Calculated properties

native-oxide model for ruthenium consisting of a disordered RuO2 layer on Ru(0001) with 3.8 OH per square nanometre, reaction O-H* + Ta(NMe2)5 → O-Ta(NMe2)4* + HNMe2 (Ta(NMe2)5 = pentakis(dimethylamido)tantalum), 1.57 nm² surface unit cell by r2SCAN+rVV10 (remark: not checked against measurements; one patch of a glass that a learned potential made) => adsorbed-product state energy with respect to the isolated reactants -2.83 eV, reaction energy from the separated reactants to the separated products, with the surface annealed -2.76 eV
monoclinic HfO2(-111) hydroxylated to 2.3 OH/nm² at terminal sites and 2.3 OH/nm² at bridging sites, reaction O-H* + Hf(NMe2)4 → O-Hf(NMe2)3* + HNMe2 (Hf(NMe2)4 = tetrakis(dimethylamido)hafnium) at a full inhibitor layer of (dimethylamino)trimethylsilane (bound by SiMe3(NMe2) + H* → SiC3H9* + C2H7N; 3.1 per nm²), less one molecule per cell,, 1.31 nm² surface unit cell by rev-vdW-DF2//r2SCAN+rVV10 (remark: not checked against measurements; a surface atom is drawn up, over an unknown barrier; the reference layer relaxed to a lower form) => adsorbed-product state energy with respect to the isolated reactants 0.30 eV